{"compound": "GeEt4 adsorbed on α-cristobalite SiO2(101) with 4.9 single silanols per nm²", "system": "coverage 0.61 per nm², intact", "method": "r²SCAN+rVV10", "deformation energy of the surface [eV]": 0.08, "deformation energy of the adsorbate [eV]": 0.02, "interaction energy of the deformed adsorbate and surface [eV]": -0.71, "nonlocal dispersion term of the adsorption energy [eV]": -0.41}
{"compound": "hexafluoroacetylacetone (enol) adsorbed on bare anatase TiO2(101)", "system": "coverage 0.86 per nm², intact", "method": "r²SCAN+rVV10", "remark": "at best metastable, as a reacted form is lower in r2SCAN+rVV10", "deformation energy of the surface [eV]": 1.74, "deformation energy of the adsorbate [eV]": 3.07, "interaction energy of the deformed adsorbate and surface [eV]": -6.01, "nonlocal dispersion term of the adsorption energy [eV]": -0.66}
{"compound": "benzene adsorbed on 4H-SiC(0001), with one OH on each top Si atom", "system": "coverage 1.02 per nm², intact", "method": "r²SCAN+rVV10", "remark": "an idealized termination", "deformation energy of the surface [eV]": 0.02, "deformation energy of the adsorbate [eV]": 0.00, "interaction energy of the deformed adsorbate and surface [eV]": -0.47, "nonlocal dispersion term of the adsorption energy [eV]": -0.30}
{"compound": "BuOH adsorbed on hydroxylated monoclinic HfO2(-111), with 2.3 terminal OH and 2.3 bridging OH per nm²", "system": "coverage 0.76 per nm², intact", "method": "r²SCAN+rVV10", "deformation energy of the surface [eV]": 0.30, "deformation energy of the adsorbate [eV]": 0.13, "interaction energy of the deformed adsorbate and surface [eV]": -2.05, "nonlocal dispersion term of the adsorption energy [eV]": -0.42}
{"compound": "BuPO3H2 adsorbed on hydroxylated monoclinic ZrO2(-111), with 4.5 bridging OH per nm²", "system": "coverage 0.75 per nm², intact", "method": "r²SCAN+rVV10", "remark": "at best metastable, as a reacted form is lower in r2SCAN+rVV10", "deformation energy of the surface [eV]": 0.59, "deformation energy of the adsorbate [eV]": 0.56, "interaction energy of the deformed adsorbate and surface [eV]": -3.40, "nonlocal dispersion term of the adsorption energy [eV]": -0.41}
{"compound": "clean GaN(10-10) with adsorbed NH2", "system": "coverage 1.01 per nm², intact", "method": "r²SCAN+rVV10", "deformation energy of the surface [eV]": 1.49, "deformation energy of the adsorbate [eV]": 0.02, "interaction energy of the deformed adsorbate and surface [eV]": -3.71, "nonlocal dispersion term of the adsorption energy [eV]": -0.13, "zero-point energy change on adsorption [eV]": 0.21, "highest harmonic wavenumber of the adsorbate [cm-1]": 3544}
{"compound": "AlMe2Cl adsorbed on hydroxylated α-Al2O3(0001), with 15.3 bridging OH per nm²", "system": "coverage 0.73 per nm², intact", "method": "r²SCAN+rVV10", "deformation energy of the surface [eV]": 0.55, "deformation energy of the adsorbate [eV]": 0.86, "interaction energy of the deformed adsorbate and surface [eV]": -3.43, "nonlocal dispersion term of the adsorption energy [eV]": -0.39}
{"compound": "SiH2(NMe2)2 adsorbed on Si(100)-(2×1), with one Cl on each dimer atom", "system": "coverage 0.85 per nm², intact", "method": "r²SCAN+rVV10", "deformation energy of the surface [eV]": 0.00, "deformation energy of the adsorbate [eV]": 0.03, "interaction energy of the deformed adsorbate and surface [eV]": -0.44, "nonlocal dispersion term of the adsorption energy [eV]": -0.32}